DFT results

| Formula | System | Theory | Remark | Site spin magnetisation (Voronoi-cell integration) [electrons] |
|---|---|---|---|---|
| baddeleyite-type HfO₂ | F(O)-C(O) associate, charge 0, spin 1/2, on the O site with 4 Hf at a mean 2.20 Å and the O site with 3 Hf at a mean 2.08 Å, about C1 symmetry, nucleus: Hf with 6 O at 2.06 to 2.25 Å and 1 C at 2.24 Å, 2.24 Å from the atom with the most spin | r2SCAN on HSE06 geometries | this charge is never the stable one | 0.030 |